Q: What does r2SCAN give for Zr6CoSi2 [P-62m]?
A: The absorption of a small sphere in water (400 to 700 nm) is 15 μm²/μm³ and the absorption of a small sphere in water (700 to 1350 nm) is 4.9 μm²/μm³.

Task: estimate the HSE06 result for K3TmV2O8 [P-3m1] (remark: 4f levels left out).
Answer: computed band gap 4.98 eV

Q: What does r2SCAN+rVV10 give for Ba6SeS5 [C2/m]?
A: The elastic constant (C46) is 12.0 GPa.

Q: What does r2SCAN+U+rVV10 give for ordered Zr0.5Ti0.5I3 [C2/m]?
A: The mean Bader charge (Zr) is 1.97 e, the mean Bader charge (Ti) is 1.42 e and the mean Bader charge (I) is -0.56 e.